Calculated properties

| crystal | space group | case | functional | remark | result |
|---|---|---|---|---|---|
| m-zirconium oxide | - | O–Ge defect pair (O_i–Ge_Zr), charge +1, spin 1/2, about C1 symmetry, nucleus: O with 3 Zr at 2.05 to 2.15 Å, 2.98 Å from the atom with the most spin | r²SCAN on HSE06 geometries | in a test radical the isotropic part was over 25% off the all-electron value | isotropic ¹⁷O hyperfine coupling a -10.0 MHz; axial ¹⁷O hyperfine coupling b (A∥ = a + 2b) -8.14 MHz |
| monoclinic hafnium dioxide | P2_1/c | vacancy–Nb defect pair (v_O–Nb_Hf), charge -2, spin 1/2, on the O site with 4 Hf at a mean 2.20 Å, about C1 symmetry, nucleus: O with 2 Hf at 2.01 to 2.02 Å and 1 Nb at 2.08 Å, 2.08 Å from the atom with the most spin | PBEsol on HSE06 geometries | - | isotropic ¹⁷O hyperfine coupling a -1.98 MHz; axial ¹⁷O hyperfine coupling b (A∥ = a + 2b) -5.50 MHz; net spin on the atom (in its Voronoi cell) 0.051 electrons |
| theta-aluminium oxide | C2/m | F–F defect pair (F_O–F_O), charge -1, spin 1/2, on the O site with 3 Al at a mean 1.83 Å and the O site with 3 Al at a mean 1.79 Å, about C1 symmetry, nucleus: O with 3 Al at 1.75 to 1.90 Å, 3.06 Å from the atom with the most spin | HSE06 hybrid DFT | - | isotropic ¹⁷O hyperfine coupling a -40.6 MHz; axial ¹⁷O hyperfine coupling b (A∥ = a + 2b) -4.83 MHz; quadrupole coupling eQVzz/h of ¹⁷O 2.72 MHz; field-gradient asymmetry η 0.37; net spin on the atom (in its Voronoi cell) 0.039 electrons; net s spin on the atom (in its PAW sphere) 0.004 electrons |
| cubic yttrium(III) oxide | Ia-3 | vacancy–Si defect pair (v_Y–Si_Y), charge -1, spin 1/2, on the Y site with 6 O at a mean 2.28 Å and the Y site with 6 O at a mean 2.28 Å, about C1 symmetry, nucleus: O with 4 Y at 2.21 to 2.33 Å, 2.78 Å from the atom with the most spin | PBEsol on HSE06 geometries | this charge is never the stable one | isotropic ¹⁷O hyperfine coupling a -9.27 MHz; axial ¹⁷O hyperfine coupling b (A∥ = a + 2b) -11.3 MHz; quadrupole coupling eQVzz/h of ¹⁷O 0.94 MHz; net spin on the atom (in its Voronoi cell) 0.070 electrons |
| HfZrO4 (HZO) | Pc | Ta-for-Hf substitution (Ta_Hf), polar orthorhombic phase, Hf and Zr in alternate (001) planes, charge -2, spin 1/2, about C1 symmetry, nucleus: O with 2 Zr at 2.03 to 2.12 Å and 1 Ta at 2.06 Å, 2.06 Å from the atom with the most spin | HSE06 hybrid DFT | this charge is never the stable one | isotropic ¹⁷O hyperfine coupling a -1.65 MHz; axial ¹⁷O hyperfine coupling b (A∥ = a + 2b) -5.10 MHz; quadrupole coupling eQVzz/h of ¹⁷O 2.46 MHz; field-gradient asymmetry η 0.41; net spin on the atom (in its Voronoi cell) 0.050 electrons; net p spin on the atom (in its PAW sphere) 0.014 electrons |
| beta-Ga2O3 | C2/m | Ca on Ga's site next to F on O's site, charge +1, spin 1/2, on the O site with 3 Ga at a mean 1.91 Å and the Ga site with 6 O at a mean 2.00 Å, about C1 symmetry, nucleus: O with 3 Ga at 1.86 to 1.95 Å, 2.78 Å from the atom with the most spin | DD-PBE0 on HSE06 geometries | - | isotropic ¹⁷O hyperfine coupling a -7.21 MHz; axial ¹⁷O hyperfine coupling b (A∥ = a + 2b) -6.63 MHz; quadrupole coupling eQVzz/h of ¹⁷O 6.72 MHz; net spin on the atom (in its Voronoi cell) 0.035 electrons |
| Si2N2O | Cmc21 | Al on Si's site next to P on Si's site, charge +1, spin 1/2, about C1 symmetry, nucleus: O with 2 Si at 1.62 Å, 2.68 Å from the atom with the most spin | r²SCAN on HSE06 geometries | in a test radical the isotropic part was over 25% off the all-electron value | isotropic ¹⁷O hyperfine coupling a -5.17 MHz; axial ¹⁷O hyperfine coupling b (A∥ = a + 2b) -5.40 MHz |
| α-quartz silicon dioxide | - | vacancy–S defect pair (v_Si–S_O), charge -1, spin 1/2, about C1 symmetry, nucleus: O with 1 S at 1.63 Å and 1 Si at 1.65 Å, 1.63 Å from the atom with the most spin | PBEsol on HSE06 geometries | this charge is never the stable one | isotropic ¹⁷O hyperfine coupling a -2.00 MHz; axial ¹⁷O hyperfine coupling b (A∥ = a + 2b) -13.7 MHz; quadrupole coupling eQVzz/h of ¹⁷O -9.40 MHz; net spin on the atom (in its Voronoi cell) 0.079 electrons |
| InGaZnO4 (IGZO) | P2/m | Mg–Li defect pair (Mg_Zn–Li_Zn), Ga and Zn ordered in rows, charge 0, spin 1/2, about C1 symmetry, nucleus: O with 1 Ga at 1.91 Å, 1 Li at 2.03 Å and 1 Zn at 2.03 Å, with the most spin | r²SCAN on HSE06 geometries | in a test radical the isotropic part was over 25% off the all-electron value | isotropic ¹⁷O hyperfine coupling a -93.1 MHz; axial ¹⁷O hyperfine coupling b (A∥ = a + 2b) -112 MHz |
| B1 magnesia | - | vacancy–B defect pair (v_Mg–B_Mg), charge 0, spin 1/2, about Cs symmetry, nucleus: O with 6 Mg at 2.08 to 2.14 Å, 2.95 Å from the atom with the most spin, mean of 2 alike | DD-PBE0 on HSE06 geometries | HSE06, which gave the structure, may spread the hole too far | isotropic ¹⁷O hyperfine coupling a -2.76 MHz; axial ¹⁷O hyperfine coupling b (A∥ = a + 2b) -4.51 MHz; quadrupole coupling eQVzz/h of ¹⁷O -0.75 MHz; net spin on the atom (in its Voronoi cell) 0.024 electrons |
| rutile titania | P4_2/mnm | Ni-for-Ti substitution (Ni_Ti), charge +1, spin 1/2, about C1 symmetry, nucleus: O with 1 Ni at 1.85 Å and 2 Ti at 1.93 to 2.00 Å, 3.71 Å from the atom with the most spin | HSE06 hybrid DFT | this charge is never the stable one; the ground state is unsure | isotropic ¹⁷O hyperfine coupling a 5.05 MHz; axial ¹⁷O hyperfine coupling b (A∥ = a + 2b) 3.08 MHz; quadrupole coupling eQVzz/h of ¹⁷O -7.46 MHz; field-gradient asymmetry η 0.47; net spin on the atom (in its Voronoi cell) -0.013 electrons; net s spin on the atom (in its PAW sphere) -0.001 electrons |